Simulation summary

[LDA] CsCl-type RuSi: V/N = 12.1 Å³/atom
[GFN1-xTB (tight binding)] Sn6N (P-31c): C44 = 78.86 GPa
[PBE] TaNbP2 (P3m1): V/N = 16.5 Å³/atom
[r²SCAN] BaNiS2 (P4/nmm), +2% uniaxial strain along [001]: density of states N(E) averaged over approximately E_F ± 0.2 eV = 0.397 states/eV per atom, strain energy per atom = 2.563 meV/atom, uniaxial stress (+ tensile, − compressive) = 1.967 GPa
[PBEsol] Fe4PtNi3 (P4/mmm), +2.25% shear strain between [001] and [110]: density of states N(E) averaged over approximately E_F ± 0.2 eV = 0.655 states/eV per atom, spin polarization near E_F = -34.82 %, maximum spin magnetic moment on a single atom = 2.627 μB, strain energy per atom = 2.457 meV/atom, σ_shear = 3.045 GPa
[HSE06] GeBi2S2Te2, 2D form, +0.8% uniaxial strain in its plane, at right angles to a shortest lattice vector (remark: doubtful): ionisation energy = 5.94 eV
[PBEsol+D3(BJ)] LiAu2 (P-3m1) (remark: doubtful: it includes the strain energy of another functional's geometry): ΔH_f = -0.31 eV atom⁻¹
[SevenNet-l3i5 (machine-learned potential)] Ca3HgO4 (P4/mmm): bulk elastic modulus = 104 GPa